r2SCAN meta-GGA run on an O vacancy with added Cl near the interface of amorphous HfO2 on amorphous InGaZn4O7, 0.6 Å into the amorphous InGaZn4O7 from interface 1 (remark: one site in one model; shallow levels aren't counted) finished: only stable charge state within the gap of amorphous InGaZn4O7 = 1 e